Calculated properties

x = 1.5 composition of a-SiOₓ modeled by Si44O66, reaction Si-Si + H2 → Si-H + H-Si of one molecule with one Si-Si bond, at one typical 2.34 Å bond, attacked Si bonded to 2 O and 2 Si, leaving Si bonded to 4 Si at 96°, 97° and 104° to the bond by r2SCAN+rVV10 (remark: the glass is a bond-switching model; other bonds change too) -> zero-point vibrational energy (ZPVE) correction to the saddle-point energy relative to the free molecule and the gas-free glass 0.08 eV
H-containing amorphous SiOCN (11 at.% H, simulated as Si40O40N18C10H14), reaction Si-N + CH3OH → Si-OCH3 + H-N of one molecule with one Si-N bond, single representative site, bond length 1.78 Å, nearest neighbors 1 O, 2 N and 1 C for the attacked Si and 3 Si for the leaving N, Si–N–Si angles of 109° and 126° with the breaking bond by r2SCAN+rVV10 (remark: the glass is a bond-switching model; the attacked bond doesn't fully break; a higher saddle may lie on the way) -> zero-point vibrational energy (ZPVE) correction to the saddle-point energy relative to the free molecule and the gas-free glass -0.01 eV